{"formula": "α-cristobalite SiO2(101) with 4.9 single silanols per nm²", "case": "gain peak (mostly the O-H stretch of OH bonded to Hf; the higher in wavenumber of 2 such) in the infrared difference spectrum (after less before, reacting groups only, field normal to the surface, 20 cm-1 line width) of the step O-Hf(NEtMe)(OH)2* + H2O → O-Hf(OH)3* + HNEtMe (earlier: Hf(NEtMe)4 binds at O-H and loses NEtMe as HNEtMe, then H2O replaces the grafted group's NEtMe with OH, releasing HNEtMe (twice)), 1.6 nm² cell", "xc": "r²SCAN+rVV10", "remark": "such values missed their lab check in r2SCAN+rVV10; the product may have lower forms", "ν̃_harm [cm⁻¹]": 3927}